DFT results

bare (100) face of TiN, reaction [C4H9S]* + MoOCl4 → Cl* + [C4H9S]MoOCl3 at a full inhibitor layer of butanethiol (bound by BuSH → C4H9S* + ½ H2; 5.6 per nm²), lateral cell area 1.78 nm², under 10 Pa of gas; transition-state theory on optB88-vdW//r2SCAN+rVV10 (remark: not checked against measurements; from a constrained structure, not a true saddle; the products lie above the transition state; the reference layer relaxed to a lower form; the top may be a constrained point on the way into the layer; with estimated vibrations); log10 of the reaction probability per collision (400 °C): -13.3